Calculated properties

## tetragonal CaFeIrSi2 [I-4m2]
DFT (r2SCAN) results
volume: 16.2 Å³/atom

## CuGaSe2 with Be impurities at 10^16.5 cm⁻³, obtained under growth conditions of T = 350 °C, anion share 1 and Cu share 0.5
VASP (PBEsol) results
acceptor level: 0.0408 eV
log10 of the compensating charge per cm³: 18.52
supersaturation: -0.424 eV

## trigonal Rb3Sb2Cl9 [P-3m1]
hybrid DFT (HSE06) results
computed least direct gap: 2.91 eV

## orthorhombic SiNF [Pca21]
DFT (r2SCAN) results
density: 2.82 g/cm³
cohesive energy: 5.63 eV/atom

## orthorhombic Al4SiO4 [Cmc21]
DFT (r2SCAN) results
volume: 15.5 Å³/atom

## orthorhombic Mo3S6Br2 [Amm2]
DD-r2SCANH with spin-orbit coupling results
computed band gap: 1.46 eV

## wurtzite (2H) GaN layer 10 µm thick with a dopant density of 6 × 10^15 cm^-3
PBE bands corrected to HSE06 with PBE electron-phonon scattering, in energy-diffusion and device equations results
breakdown voltage: 1380 V
peak field at breakdown: 1.97 MV/cm

## trigonal SrBNCl2 [P3m1]
r2SCAN+rVV10 results
magnetic moment: 0.00 μB/atom

## BN: monolayer hexagonal BN with 3 C added and 1 N removed, structure c4e534
Our DFT code (PBEsol) results
energy from the start: -0.34 eV

## monoclinic PbCu2SiS4 [Cc]
DFT (r2SCAN) results
density: 4.90 g/cm³
energy above competing phases: 65 meV/atom
cohesive energy: 3.91 eV/atom
expt.: PbCu2SiS4 (α, trigonal): density 5.0664 g/cm³ (calculated from X-ray cell)

## GaAs with 10^19.6 beryllium dopant atoms per cubic centimetre, synthesized at 900 °C with the anion share set to 0.58
Our DFT code (r2SCAN) results
log10 of the holes per cm³: 19.60
acceptor level: 0.0202 eV
log10 of the solubility per cm³: 20.79
supersaturation: -0.689 eV

## AcCuO2 [R-3m]
DFT (r2SCAN) results
computed least direct gap: 2.60 eV

## monoclinic LaNCl [C2/m]
r2SCAN+rVV10 results
density: 5.18 g/cm³
cohesive energy: 5.43 eV/atom

## (10-11) hexagonal TcRh surface [P-6m2]
r2SCAN+rVV10 results
surface energy: 3.30 J/m2

## rhombohedral NaBa3SbO6 [R-3c]
a learned potential, harmonic, on a structure that the potential relaxed and DFT didn't results
lowest optical phonon at Γ (negative if imaginary) by a learned potential: 84 cm⁻¹
highest phonon at Γ without the LO shift by a learned potential: 623 cm⁻¹
lowest phonon among the waves that double the cell (negative if imaginary) by a learned potential: 62 cm⁻¹
most imaginary phonon (negative, or 0 if there is none) by a learned potential: 0 cm⁻¹
top of the phonon spectrum by a learned potential: 635 cm⁻¹
mean phonon frequency by a learned potential: 278 cm⁻¹

## trigonal SrAl2Ge2 [P-3m1]
r2SCAN+rVV10 results
formation energy: -0.49 eV/atom

## YBO3 [R-3c]
TASK results
computed excess of the least direct gap over the band gap in TASK: 0.00 eV

## rhombohedral LuBiCl6 [R-3]
r2SCAN+rVV10 results
electron effective mass: 0.98 m_e

## −0.25%-strained Si containing 3×10¹⁶ Ga atoms/cm³
VASP (PBEsol) results
binding energy: 45.0 meV
freeze-out temperature: 130 K

## triclinic K8Nb2O9 [P-1]
DFT (r2SCAN) results
density: 2.80 g/cm³
energy above competing phases: 15 meV/atom
cohesive energy: 4.58 eV/atom

## monoclinic PdSnF8 [C2/m]
r2SCAN+rVV10 results
volume: 12.4 Å³/atom

## GaAs with 2×10¹³ cm⁻³ Ge at +0.3% strain
effective-mass theory with HSE06 parameters and dopant level results
remark: the next with an even envelope
splitting to the next level: 13.0 meV

## (010) orthorhombic YbRhIn2 surface [Cmcm]
RPBE results
adsorption energy of CH3 by RPBE: 0.84 eV
adsorption energy of C by RPBE: 3.38 eV
adsorption energy of C less that of CH3 by RPBE: 2.53 eV

## tetragonal ZrIn3 [I4/mmm]
r2SCAN+rVV10 results
formation energy: -0.35 eV/atom